r2SCAN meta-GGA run on monoclinic CoNi2B3 in C2/m, pressure: 3 GPa finished: cell volume per atom = 7.7 Å³ per atom
MACE-MPA-0 (machine-learned potential) run on monoclinic SnGe6Si in Pm finished: cell volume per atom = 24.3 Å³ per atom
DFT (PBE) run on antiperovskite tetracobalt nitride finished: cell volume per atom = 10.3 Å³ per atom
PET-OMat-S (machine-learned potential) run on orthorhombic CoFe2Ni in Cmmm finished: cell volume per atom = 11.2 Å³ per atom